LAK on r2SCAN geometries predicts that an In atom (bonded to 4 O; 3.35 Å from the defect) at interstitial H (charge -1; as H on metal; nearest metals In at 1.7 Å, Ga at 2.9 Å, In at 3.0 Å, In at 3.4 Å and In at 3.4 Å) in amorphous In-Ga-Zn oxide (In:Ga:Zn = 3:1:2) (remark: such values missed their lab check, which had only other elements; a learned potential made the glass; usually not the lowest form at this charge; the sign means little, as η is near 1) has a quadrupole coupling constant C_Q of ¹¹⁵In of -270 MHz.
HSE06 on r2SCAN geometries predicts that an In atom (bonded to 5 O; 3.22 Å from the defect) at interstitial H (charge -1; as H on metal; nearest metals Zn at 1.7 Å, In at 1.8 Å, Ga at 2.8 Å, In at 3.2 Å and Zn at 3.2 Å) in a-InGaZnO (In:Ga:Zn = 1:3:2) (remark: such values missed their lab check, which had only other elements; a learned potential made the glass; the structure isn't a minimum in HSE06; usually not the lowest form at this charge) has a quadrupole coupling constant C_Q of ¹¹⁵In of 400 MHz.
HSE06 on r2SCAN geometries predicts that an In atom (bonded to 5 O; to 6 O without the defect; 2.33 Å from the defect) at an O vacancy (charge 0; the missing O was bonded to 3 In and 1 Zn; nearest metals In at 1.2 Å, Zn at 2.1 Å, In at 2.3 Å, In at 3.1 Å and In at 3.2 Å) in a-InZnO (In:Zn = 1:2) (remark: such values missed their lab check, which had only other elements; a learned potential made the glass; the structure isn't a minimum in HSE06) has a quadrupole coupling constant C_Q of ¹¹⁵In of -246 MHz.
r2SCAN with semicore states gives an In atom (bonded to 5 O at 2.05 to 2.19 Å) in a-InGaZnO (In:Ga:Zn = 4:1:1) (sample 3, generated by quenching, no defect introduced) (remark: such values missed their lab check, which had only other elements; a learned potential made the glass) a quadrupole coupling constant C_Q of ¹¹⁵In of -207 MHz.
r²SCAN gives an In atom (bonded to 5 O and 1 H; to 6 O without the defect; 2.05 Å from the defect) at an O vacancy holding one H (charge -1; as H on metal; the missing O was bonded to 2 In and 1 Ga; nearest metals Ga at 1.6 Å, In at 1.9 Å, In at 2.3 Å, In at 3.2 Å and Zn at 3.3 Å) in a-InGaZnO (In:Ga:Zn = 1:2:1) (remark: such values missed their lab check, which had only other elements; a learned potential made the glass; metals trap two of the electrons, and in HSE06 such forms are almost never as stable as charge +1) a quadrupole coupling constant C_Q of ¹¹⁵In of -137 MHz and an electric-field-gradient (EFG) asymmetry η of 0.41.
HSE06 on r2SCAN geometries gives an In atom (bonded to 6 O; 2.81 Å from the defect) at an O vacancy holding two H (charge +2; as one H on metal and a hydroxyl; the missing O was bonded to 3 In and 1 Zn; nearest metals In at 2.1 Å, In at 2.1 Å, In at 2.6 Å, Zn at 2.7 Å and Ga at 3.2 Å) in amorphous InGaZnO4 (cooled at 3 K/ps) (remark: such values missed their lab check, which had only other elements; a learned potential made the glass) a quadrupole coupling constant C_Q of ¹¹⁵In of 174 MHz.
r²SCAN gives an In atom (bonded to 6 O at 2.14 to 2.36 Å) in a-InGaZnO (In:Ga:Zn = 10:1:1) (sample 2, generated by quenching, no defect introduced) (remark: such values missed their lab check, which had only other elements; a learned potential made the glass) a quadrupole coupling constant C_Q of ¹¹⁵In of 181 MHz and an electric-field-gradient (EFG) asymmetry η of 0.72.
r²SCAN predicts that an In atom (bonded to 5 O at 2.04 to 2.24 Å) in amorphous In-Ga-Zn oxide (In:Ga:Zn = 2:2:1) (defect-free, quenched sample 3) (remark: such values missed their lab check, which had only other elements; a learned potential made the glass) has a quadrupole coupling constant C_Q of ¹¹⁵In of 194 MHz and an electric-field-gradient (EFG) asymmetry η of 0.79.
HSE06 on r2SCAN geometries predicts that an In atom (bonded to 4 O; to 5 O without the defect; 2.65 Å from the defect) at an O vacancy holding one H (charge +1; as H on metal; the missing O was bonded to 3 In and 1 Ga; nearest metals In at 2.0 Å, Ga at 2.0 Å, In at 2.7 Å, In at 3.3 Å and Ga at 3.6 Å) in amorphous In-Ga-Zn oxide (In:Ga:Zn = 2:1:1) (remark: such values missed their lab check, which had only other elements; a learned potential made the glass) has a quadrupole coupling constant C_Q of ¹¹⁵In of 360 MHz.
LAK on r2SCAN geometries gives an In atom (bonded to 5 O; 3.26 Å from the defect) at interstitial H (charge +1; as a hydroxyl; nearest metals Zn at 2.5 Å, Zn at 2.6 Å, In at 2.8 Å, Zn at 2.9 Å and Zn at 3.0 Å) in a-InGaZnO (In:Ga:Zn = 2:1:2) (remark: such values missed their lab check, which had only other elements; a learned potential made the glass) a quadrupole coupling constant C_Q of ¹¹⁵In of -95 MHz.
HSE06 on r2SCAN geometries gives an In atom (bonded to 5 O; 2.87 Å from the defect) at interstitial H (charge -1; as H on metal; nearest metals Zn at 1.7 Å, Zn at 1.7 Å, Zn at 2.7 Å, In at 2.9 Å and Zn at 3.0 Å) in a-InGaZnO (In:Ga:Zn = 1:1:2) (remark: such values missed their lab check, which had only other elements; a learned potential made the glass; usually not the lowest form at this charge) a quadrupole coupling constant C_Q of ¹¹⁵In of -201 MHz.
HSE06 on r2SCAN geometries gives an In atom (bonded to 6 O; 3.28 Å from the defect) at interstitial H (charge -1; as a hydroxyl; nearest metals In at 2.4 Å, In at 2.5 Å, Ga at 2.9 Å, Ga at 2.9 Å and In at 3.1 Å) in amorphous In-Ga-Zn oxide (In:Ga:Zn = 4:2:3) (remark: such values missed their lab check, which had only other elements; a learned potential made the glass; it may ionize in a larger cell; metals trap two of the electrons, and in HSE06 such forms are almost never as stable as charge +1; includes a lasting rearrangement of the glass) a quadrupole coupling constant C_Q of ¹¹⁵In of 208 MHz.
LAK on r2SCAN geometries predicts that an In atom (bonded to 5 O; to 6 O without the defect; 2.51 Å from the defect) at an O vacancy holding one H (charge +1; as H on metal; the missing O was bonded to 1 In and 2 Zn; nearest metals Zn at 2.0 Å, Zn at 2.2 Å, In at 2.5 Å, Zn at 3.0 Å and In at 3.1 Å) in a-InGaZnO (In:Ga:Zn = 2:1:3) (remark: such values missed their lab check, which had only other elements; a learned potential made the glass) has a quadrupole coupling constant C_Q of ¹¹⁵In of -362 MHz.
LAK on r2SCAN geometries predicts that an In atom (bonded to 6 O at 2.09 to 2.34 Å) in a-InGaO (In:Ga = 1:1) (sample 3, generated by quenching, no defect introduced) (remark: such values missed their lab check, which had only other elements; a learned potential made the glass) has a quadrupole coupling constant C_Q of ¹¹⁵In of -196 MHz.
LAK on r2SCAN geometries gives an In atom (neighbours O at 2.09, 2.15, 2.17, 2.24 and 2.39 Å; H at 1.82 Å; nearest metal In at 3.20 Å; 1.82 Å from the defect) at interstitial H (charge -1; as H on metal; nearest metals In at 1.8 Å, In at 1.9 Å, Ga at 2.8 Å, Ga at 3.0 Å and Ga at 3.7 Å) in a-InGaO (In:Ga = 3:1) (remark: such values missed their lab check, which had only other elements; a learned potential made the glass; usually not the lowest form at this charge) a quadrupole coupling constant C_Q of ¹¹⁵In of 87 MHz and an electric-field-gradient (EFG) asymmetry η of 0.28.
r²SCAN predicts that an In atom (bonded to 5 O; to 6 O without the defect; 2.42 Å from the defect) at an O vacancy (charge 0; the missing O was bonded to 2 In and 2 Zn; nearest metals Zn at 1.7 Å, Zn at 1.8 Å, In at 2.4 Å, In at 2.7 Å and Zn at 2.7 Å) in amorphous In-Ga-Zn oxide (In:Ga:Zn = 5:1:3) (remark: such values missed their lab check, which had only other elements; a learned potential made the glass) has a quadrupole coupling constant C_Q of ¹¹⁵In of 234 MHz and an electric-field-gradient (EFG) asymmetry η of 0.54.
r2SCAN with semicore states gives an In atom (bonded to 6 O at 2.07 to 2.27 Å) in amorphous In<sub>2</sub>O<sub>3</sub> (a-In<sub>2</sub>O<sub>3</sub>) (sample 3, generated by quenching, no defect introduced) (remark: such values missed their lab check, which had only other elements; a learned potential made the glass) a quadrupole coupling constant C_Q of ¹¹⁵In of -150 MHz.
LAK on r2SCAN geometries gives an In atom (bonded to 5 O; 3.48 Å from the defect) at an O vacancy holding one H (charge +1; as H on metal; the missing O was bonded to 2 In and 2 Ga; nearest metals Ga at 1.8 Å, Ga at 2.2 Å, In at 2.3 Å, In at 2.7 Å and Ga at 3.5 Å) in a-InGaO (In:Ga = 1:2) (remark: such values missed their lab check, which had only other elements; a learned potential made the glass; includes a lasting rearrangement of the glass) a quadrupole coupling constant C_Q of ¹¹⁵In of 383 MHz.
LAK on r2SCAN geometries predicts that an In atom (bonded to 4 O; 3.88 Å from the defect) at an O vacancy holding one H (charge +1; as H on metal; the missing O was bonded to 1 In, 1 Ga and 1 Zn; nearest metals Ga at 1.8 Å, Zn at 2.0 Å, In at 2.5 Å, Zn at 3.3 Å and In at 3.8 Å) in amorphous In-Ga-Zn oxide (In:Ga:Zn = 5:1:6) (remark: such values missed their lab check, which had only other elements; a learned potential made the glass) has a quadrupole coupling constant C_Q of ¹¹⁵In of 271 MHz.
HSE06 on r2SCAN geometries predicts that an In atom (bonded to 5 O at 2.05 to 2.57 Å) in a-InZnO (In:Zn = 1:1) (sample 2, generated by quenching, no defect introduced) (remark: such values missed their lab check, which had only other elements; a learned potential made the glass) has a quadrupole coupling constant C_Q of ¹¹⁵In of 246 MHz.
LAK on r2SCAN geometries predicts that an In atom (bonded to 5 O at 2.07 to 2.26 Å) in a-InGaZnO (In:Ga:Zn = 3:1:1) (sample 4, generated by quenching, no defect introduced) (remark: such values missed their lab check, which had only other elements; a learned potential made the glass) has a quadrupole coupling constant C_Q of ¹¹⁵In of -144 MHz.
r²SCAN gives an In atom (bonded to 5 O; 3.19 Å from the defect) at an O vacancy holding one H (charge +1; as H on metal; the missing O was bonded to 1 In, 1 Ga and 1 Zn; nearest metals In at 1.8 Å, Zn at 2.5 Å, Ga at 2.6 Å, In at 3.2 Å and Zn at 3.4 Å) in a-InGaZnO (In:Ga:Zn = 1:1:4) (remark: such values missed their lab check, which had only other elements; a learned potential made the glass) a quadrupole coupling constant C_Q of ¹¹⁵In of -298 MHz and an electric-field-gradient (EFG) asymmetry η of 0.30.
HSE06 on r2SCAN geometries predicts that an In atom (bonded to 6 O at 2.05 to 2.59 Å) in amorphous In-Zn oxide (In:Zn = 5:1) (defect-free, quenched sample 1) (remark: such values missed their lab check, which had only other elements; a learned potential made the glass) has a quadrupole coupling constant C_Q of ¹¹⁵In of 263 MHz.
r²SCAN predicts that an In atom (bonded to 5 O; 3.98 Å from the defect) at interstitial H (charge -1; as H on metal; nearest metals In at 2.0 Å, In at 2.1 Å, Zn at 2.4 Å, Zn at 2.6 Å and Zn at 2.7 Å) in a-InZnO (In:Zn = 1:3) (remark: such values missed their lab check, which had only other elements; a learned potential made the glass; usually not the lowest form at this charge) has a quadrupole coupling constant C_Q of ¹¹⁵In of -287 MHz and an electric-field-gradient (EFG) asymmetry η of 0.70.